Ni2FeCrB4 [Pmm2] was studied in r2SCAN meta-GGA, where its rigidity modulus equals 160 GPa and its Young's modulus equals 401 GPa. ScSe5 [Cmcm] was studied in r2SCAN+rVV10, where its rigidity modulus equals 10 GPa and its Young's modulus equals 26 GPa. Co2MnTa [Fm-3m] was studied in r2SCAN meta-GGA, where its rigidity modulus equals 102 GPa and its Young's modulus equals 262 GPa. Within r2SCAN+rVV10, AlAgTeSe [I212121] is found to have a rigidity modulus of 16 GPa and a Young's modulus of 44 GPa. Within DD-r2SCANH with spin-orbit coupling, InSi2P [Pmn21] is found to have an offset of the lowest direct gap above the band gap computed with DD-r²SCANH of 0.00 eV. Within HSE06 hybrid DFT, Nb2PbO6 [P-3] is found to have a computed minimum direct band gap of 4.21 eV. La4Al2O9 [P21/c] was studied in HSE06 hybrid DFT, where its formation energy per atom equals -3.5 eV atom⁻¹. Within DFT (PBEsol), MoTa2CN2 [P3m1] is found to have a formation energy per atom of -0.9 eV atom⁻¹. Ir2Si3S [P21] was studied in HSEsol, where its computed minimum direct band gap equals 0.72 eV and its volumetric mass density equals 9.22 g cm⁻³. Within r2SCAN+U, W2V2BiErO12 [P21] is found to have a volumetric mass density of 8.09 g cm⁻³ and an energy relative to the most stable decomposition products of 9 meV atom⁻¹. Within HSE06 hybrid DFT, Al4Ga2O9 [P-3c1] is found to have a net magnetization of 0.0 μB per atom. Within r2SCAN+rVV10, CdSb2Se2S2 [R-3m] is found to have a net magnetization of 0.0 μB per atom.